When Al(C2H5)2Cp adsorbed on Al-terminated D023-ZrAl3(110) is calculated with detailed balance with unit sticking on r2SCAN+rVV10//rev-vdW-DF2 (remark: the same calculation in rev-vdW-DF2 missed its lab check on binding energies; some starts fell apart, so it may be short-lived), the log10 of the desorption rate constant in s⁻¹ (200 °C) is 2.9, the log10 of the desorption rate constant in s⁻¹ (300 °C) is 5.7 and the log10 of the desorption rate constant in s⁻¹ (400 °C) is 7.6.

We ran detailed balance with unit sticking on RPBE//rev-vdW-DF2 on Al(N(CH3)2)2Cl* on RuAl(110) with mixed Al/Ru termination (remark: the same calculation in rev-vdW-DF2 missed its lab check on binding energies) and found that its log10 of the desorption rate constant in s⁻¹ (200 °C) is 8.4, its log10 of the desorption rate constant in s⁻¹ (300 °C) is 10.3 and its log10 of the desorption rate constant in s⁻¹ (400 °C) is 11.7.

When H2 adsorbed on Al-terminated Ni2Al3(10-11) is calculated with detailed balance with unit sticking on rev-vdW-DF2 (remark: this method missed its lab check on binding energies), the log10 of the desorption rate constant in s⁻¹ (200 °C) is 11.5, the log10 of the desorption rate constant in s⁻¹ (300 °C) is 11.4 and the log10 of the desorption rate constant in s⁻¹ (400 °C) is 11.3.

When Al(CH3CH(CH2)CH3)2Cl adsorbed on Al/Cu-terminated θ-CuAl2(101) is calculated with detailed balance with unit sticking on optB88-vdW//rev-vdW-DF2 (remark: the same calculation in rev-vdW-DF2 missed its lab check on binding energies), the log10 of the desorption rate constant in s⁻¹ (200 °C) is 1.1, the log10 of the desorption rate constant in s⁻¹ (300 °C) is 4.0 and the log10 of the desorption rate constant in s⁻¹ (400 °C) is 6.1.

We ran detailed balance with unit sticking on r2SCAN+rVV10//rev-vdW-DF2 on AlF/Rh(100) (remark: the same calculation in rev-vdW-DF2 missed its lab check on binding energies) and found that its log10 of the desorption rate constant in s⁻¹ (200 °C) is -28.2, its log10 of the desorption rate constant in s⁻¹ (300 °C) is -20.5 and its log10 of the desorption rate constant in s⁻¹ (400 °C) is -15.2.

We ran detailed balance with unit sticking on optB88-vdW//rev-vdW-DF2 on AlH2(dmap) adsorbed on Al/Cu-terminated η2-CuAl(001) (axes b < c < a) (dmap: 1-dimethylamino-2-propoxide) (remark: the same calculation in rev-vdW-DF2 missed its lab check on binding energies) and found that its log10 of the desorption rate constant in s⁻¹ (200 °C) is -9.0, its log10 of the desorption rate constant in s⁻¹ (300 °C) is -4.2 and its log10 of the desorption rate constant in s⁻¹ (400 °C) is -0.8.

We ran detailed balance with unit sticking on rev-vdW-DF2 on Ti(CH3)Cl3 adsorbed on Si/Ti-terminated Ti5Si3(0001) (remark: this method missed its lab check on binding energies; the program warned about an electronic state; some starts fell apart, so it may be short-lived) and found that its log10 of the desorption rate constant in s⁻¹ (200 °C) is -11.3, its log10 of the desorption rate constant in s⁻¹ (300 °C) is -6.2 and its log10 of the desorption rate constant in s⁻¹ (400 °C) is -2.6.

We ran detailed balance with unit sticking on rev-vdW-DF2 on CH3Br adsorbed on the (131) surface of C54-phase TiSi2 with mixed Si/Ti termination (lattice parameters a < b < c) (remark: this method missed its lab check on binding energies) and found that its log10 of the desorption rate constant in s⁻¹ (200 °C) is 5.3, its log10 of the desorption rate constant in s⁻¹ (300 °C) is 7.0 and its log10 of the desorption rate constant in s⁻¹ (400 °C) is 8.1.

When SiH3N(C(CH3)(NCH(CH3)2))(CH(CH3)2) adsorbed on the (110) surface of CoSi2 terminated by both Co and Si is calculated with detailed balance with unit sticking on r2SCAN+rVV10//rev-vdW-DF2 (remark: the same calculation in rev-vdW-DF2 missed its lab check on binding energies; a lower, chelated state may have been missed; some starts fell apart, so it may be short-lived), the log10 of the desorption rate constant in s⁻¹ (300 °C) is 12.1 and the log10 of the desorption rate constant in s⁻¹ (400 °C) is 13.3.